Q: What does RPBE at r²SCAN's lattice give for B on Al's site next to Y on Al's site in wurtzite AlN in P63mc (charge 0, Cs symmetry, local vibrational mode: the 3rd highest of 3, mostly of atoms other than the defect's B, in a phonon gap) (remark: its lab check passed, but had no case like this)?
A: The wave number within the harmonic approximation is 603 cm^-1.

Q: What does r²SCAN give for vacancy-compensated Gd-doped Pca2₁ HfO₂, Gd on 6.25% of cation sites and vacancies on 1.56% of O sites (film constrained in plane to the (111) net of the polar phase, biaxially strained by 0%, own lowest-energy orientation, alloy modeled by one Hf₃₀Gd₂O₆₃ SQS) (remark: not checked against measurements)?
A: The pseudocubic short-axis length is 5.052 Å, the intermediate edge length of the pseudocubic cell is 5.098 Å and the longest pseudocubic lattice constant is 5.262 Å.